First-principles data

* vacancy-ordered double perovskite Cs2TcCl6 (Fm-3m): r2SCAN+rVV10 shifted to the HSE06 gap onset of direct absorption at 10 per μm 3.57 eV, direct absorption at 589 nm 0.00 per μm, efficiency of an ideal solar cell 0.5 μm thick by direct absorption 0.8 %